First-principles data

K5Ag2Se2Cl3 in I4/mmm was studied in rev-vdW-DF2, where its theoretical VBM–CBM gap equals 0.79 eV. Within RPBE, Hf3Ta2Ge3C in P63/mcm (compare: elements) is found to have a GGA-RPBE energy gap of 0.00 eV.